Computed values

LiLa2O3H [Immm] / MACE-MPA-0 (machine-learned potential) / formation energy: -2.69 eV per atom
Pt6Si3Ge [C2/m] / PBEsol / formation energy: -0.64 eV per atom
Y2Ni8SnGe [Immm] / AM05 (remark: doubtful: it includes the strain energy of another functional's geometry) / formation energy: -0.44 eV per atom
ScPt6Al [P4/mmm] / WC (remark: doubtful: it includes the strain energy of another functional's geometry) / formation energy: -0.92 eV per atom
In4GaAl3P8 (indium gallium aluminum phosphide) [P-4m2] / SCAN (remark: doubtful: it includes the strain energy of another functional's geometry) / formation energy: -0.49 eV per atom
NaBeN (sodium beryllium nitride) [P6_3/mmc] / r2SCAN / formation energy: -0.71 eV per atom
K3Ag3BiP [R3m] / SevenNet-0 (machine-learned potential) / formation energy: -0.29 eV per atom
GaAl2N3 (gallium aluminum nitride) [Imm2] / PET-OMat-S (machine-learned potential) / formation energy: -1.14 eV per atom
KRhF6 (potassium rhodium fluoride) [R-3] / LDA (remark: doubtful: it includes the strain energy of another functional's geometry) / formation energy: -2.02 eV per atom
MgAl2HfO6 (magnesium aluminum hafnium oxide) [R3] / mBEEF / formation energy: -3.36 eV per atom
AgIn5S4Se4 [P-42m] / PBEsol / formation energy: -0.49 eV per atom
intermetallic LiZn2GaPb [I-4m2] / r2SCAN+SOC / formation energy: 0.06 eV per atom
VNi5 [F-43m] / r2SCAN / formation energy: 0.01 eV per atom
CaPtBN [P4/nmm] / LDA / formation energy: -1.15 eV per atom
CdScAlSe3Te [P1] / r2SCAN+rVV10+SOC (remark: doubtful: it includes the strain energy of another functional's geometry) / formation energy: -1.04 eV per atom
intermetallic Hf2TaIn [P4/mmm] / SCAN+rVV10 / formation energy: -0.18 eV per atom
Ba4Tl3InSb4 (barium thallium indium antimonide) [Cm] / PET-OMat-S (machine-learned potential) / formation energy: -0.67 eV per atom
H3OBr [R3m] / SevenNet-0+D3(BJ) (machine-learned potential) / formation energy: -0.94 eV per atom
CaCoF6 (calcium cobalt fluoride) [R-3m] / r2SCAN / formation energy: -2.68 eV per atom
intermetallic ScPt3Al2 [P4/mmm] / PBEsol / formation energy: -1.07 eV per atom
intermetallic Hf2Ta3Pt [R-3m] / LDA (remark: doubtful: it includes the strain energy of another functional's geometry) / formation energy: -0.33 eV per atom
Fe4AlGe3 (iron aluminum germanide) [Im-3m] / r2SCAN / formation energy: 0.13 eV per atom
intermetallic Mg3ZrAu4 [Im-3m] / MS-PBEl (remark: doubtful: it includes the strain energy of another functional's geometry) / formation energy: -0.62 eV per atom
intermetallic LaFe2Ga2 [I4/mmm] / PBEsol / formation energy: -0.25 eV per atom